With r²SCAN, we obtain for Sc4PdNi3 in R-3m a computed E_gap of 0.00 eV. With r²SCAN, we obtain for Ti3VO8 in Immm a mean Ti–neighbor distance (6 nearest neighbors) of 1.959 Å. Calculations on neutral N in an interstitial position (N_i) in ScMnFeB2 in I-4m2 (25-site supercell) with GGA-PBEsol yield a maximum host-atom displacement Δr_max of 0.483 Å. Calculations on the (100) facet of Re3Ru in Imm2 (film thickness 6.8 Å) with SevenNet-0 (machine-learned potential) yield a surface energy per unit area of 3.08 J/m².